Simulation summary

Q: What does mBEEF give for a Sn-on-As substitution (SnAs) (next to 2 Bi and 4 Sb) in BiSbAs2 [Pm] (1 in 16)?
A: The density of states within about 0.4 eV of the Fermi level is 0.173 states/eV per atom.

Task: estimate the WC result for Sc2Ge [P4/nmm].
Answer: density of states within about 0.4 eV of the Fermi level 0.935 states/eV per atom

Task: estimate the r2SCAN result for Ru substituting for Rh in ScRh2NiB [P4/mmm] (1 in 12).
Answer: density of states within about 0.4 eV of the Fermi level 0.410 states/eV per atom

Q: What does SOGGA give for a neutral In vacancy (site 3 of 5) in Ba2AgIn7 [P-4m2] (30-atom cell)?
A: The density of states within about 0.4 eV of the Fermi level is 0.412 states/eV per atom.